Calculated properties

DFT-PBEsol run on Ca9TeSe2C9 [P-62m, No. 189] finished: Hill-averaged Poisson ratio = 0.301, longitudinal acoustic velocity (polycrystalline average) = 5.603 km s⁻¹, aggregate shear-wave velocity VS = 2.991 km s⁻¹, elastic Debye temperature θD = 372.7 K
DFT (LDA) run on Al2BNAs2 [Cm, No. 8] finished: calculated band-gap energy = 0.0 eV
DFT-r2SCAN run on Nb6WRh [I4/mmm], (100) surface, 6.8 Å film finished: vacuum work function = 4.4 eV
r²SCAN+D3(BJ) run on GaCdSbTe(11-20) [R3m, No. 160], film thickness 4.4 Å finished: electron affinity = 3.6 eV
DFT-r2SCAN run on Pd2ZrLa [P4/mmm, No. 123] finished: ΔHf = -0.7 eV atom⁻¹
TASK run on Chevrel-phase Mo3S4 finished: calculated width of the largest electronic gap close to EF = 0.560 eV, calculated highest occupied to lowest unoccupied eigenvalue gap = 0.000 eV [measured: band gap 0 eV (Mo6PbS8 type, a metal, no gap)]
PET-MAD-S 1.6 (machine-learned potential) run on ZrYHCl [R3m, No. 160] (remark: without LO-TO splitting) finished: top zone-centre optical mode = 1096 cm^-1
r²SCAN+D3(BJ)-ATM run on NbVI6 [P-31m] finished: calculated highest occupied to lowest unoccupied eigenvalue gap = 0.105 eV
DFT-r2SCAN run on MnIn2SnO6 [R3], neutral Mn interstitial, 40-atom cell finished: mean density of states in a window of roughly ±0.4 eV centred on EF = 0.049 states/eV per atom, spin polarization near EF = -11.16 %, net μ_spin per cell = 24.17 μB, largest local magnetic moment (spin contribution) = 4.297 μB
DFT-r2SCAN run on Zr4C3P [P63/mmc], Sc substituting for Zr (6-fold site), 1 in 24 finished: mean density of states in a window of roughly ±0.4 eV centred on EF = 0.192 states/eV per atom
r²SCAN+SOC run on InZr4N2 [Cmcm, No. 63] finished: mean density of states in a window of roughly ±0.4 eV centred on EF = 0.366 states/eV per atom
DFT-r2SCAN run on Ga3Co2Mn [P4/mmm, No. 123], neutral Co vacancy, 24-atom host supercell (remark: doubtful) finished: mean density of states in a window of roughly ±0.4 eV centred on EF = 0.485 states/eV per atom, spin polarization near EF = -7.24 %, net μ_spin per cell = 10.52 μB, largest local magnetic moment (spin contribution) = 3.388 μB